Computed values

A C atom (in C11H25HfN3; bonded to 3 H and N; 3.0 Å above the adsorbate-free surface's top heavy atom; one of 5 alike) of reacted HfCp(NMe2)3 (turned into C11H25HfN3 (with H2 from the slab, on O)) on α-quartz SiO2(0001) with 9.7 geminal silanols per nm² (coverage 0.70 per nm²) was studied in PBEsol ΔSCF on r2SCAN+rVV10 geometries (remark: its lab check passed, but had no case like this; other products may be lower), where its C 1s core-electron binding energy (CEBE) from the adsorbate-free substrate's vacuum level on a scale anchored to one measured line equals 291.74 eV.

An O atom (of a hydroxyl; neighbours Zn at 2.07 Å (which has 5 O), In at 2.30 Å (5 O); H at 0.971 Å; 0.97 Å from the defect) at interstitial H (charge -1; as a hydroxyl; nearest metals Zn at 2.4 Å, Ga at 2.4 Å, Zn at 2.5 Å, In at 2.7 Å and In at 2.8 Å) in amorphous InGaZnO4 was studied in LAK ΔSCF on r2SCAN geometries (remark: a learned potential made the glass; metals trap two of the electrons, and in HSE06 such forms are almost never as stable as charge +1; without the cell's charged background, about 0.2 eV higher per unit of positive charge), where its O 1s core-level binding energy shift relative to the O average in the defect-free film equals 0.74 eV.